Within r²SCAN, SrPd3Al5 (Cmcm) is found to have an enthalpy of formation of -0.7 eV atom⁻¹.

Y2Cu15Al2 intermetallic (R-3m, no. 166) was studied in r²SCAN, where its enthalpy of formation equals -0.2 eV atom⁻¹.

Within r²SCAN, Mg3Au4Zn intermetallic (P4/mmm, no. 123) is found to have an enthalpy of formation of -0.5 eV atom⁻¹.

Within r²SCAN, Sr2PbZrO6 (P21/c) is found to have an enthalpy of formation of -2.8 eV atom⁻¹.

La4Ir3Pd (Pmm2) was studied in r²SCAN, where its enthalpy of formation equals -0.8 eV atom⁻¹.

Within r2SCAN+rVV10, aluminum monotelluride (Fmm2, no. 42) is found to have an enthalpy of formation of -0.4 eV atom⁻¹.

Within r²SCAN, strontium rhodium selenide (SrRh6Se8) (R-3, no. 148) is found to have an enthalpy of formation of -0.6 eV atom⁻¹.

yttrium antimonide (Y2Sb) (I4/mmm, no. 139) was studied in r2SCAN+rVV10, where its enthalpy of formation equals -1.0 eV atom⁻¹.

Within r²SCAN, ZrCu8In3 intermetallic (R3m, no. 160) is found to have an enthalpy of formation of -0.1 eV atom⁻¹.

K3Cd2OsO6 (C2/m) was studied in r²SCAN, where its enthalpy of formation equals -1.4 eV atom⁻¹.

Within r2SCAN+rVV10, GaSrBaGeN (P21/m, no. 11) is found to have an enthalpy of formation of -0.8 eV atom⁻¹.

Within r²SCAN, MgAuZn intermetallic (P63/mmc, no. 194) is found to have an enthalpy of formation of -0.4 eV atom⁻¹.